Computed values

r2SCAN on r2SCAN+rVV10 geometries gives intact adsorbed W(NtBu)2(NMe2)2 on amorphous Al2O3 with 7.2 OH per nm² (coverage 0.45 per nm²) (remark: one small patch, and a learned potential made the glass; the surface is metastable, as it has a lower form; at best metastable, as a reacted form is lower) a shift of the vacuum level by the adsorbate (relative to the adsorbate-free surface) of -0.46 eV.
r2SCAN on r2SCAN+rVV10 geometries predicts that reacted SF4 (split into F3S (with no bond to the surface) and F (on Hf)) on fluorinated (-111) surface of monoclinic HfO₂ with 18.3 F atoms per nm² (at a coverage of 0.76/nm²) (remark: the surface is metastable, as it has a lower form; other products may be lower) has a shift of the vacuum level by the adsorbate (relative to the adsorbate-free surface) of -0.73 eV.
r2SCAN on r2SCAN+rVV10 geometries predicts that the adsorbed product of the step O-Zr(C5H5)(NMe2)2* → O-Zr(C5H5)(NMeCH2)* + HNMe2 (earlier: ZrCp(NMe2)3 binds at O-H and loses NMe2 as HNMe2) on OH-terminated m-ZrO₂(-111) (4.5 bridging OH nm⁻²) (at a coverage of 0.75/nm²) (remark: the product may have lower forms) has a shift of the vacuum level by the adsorbate (relative to the adsorbate-free surface) of 0.01 eV.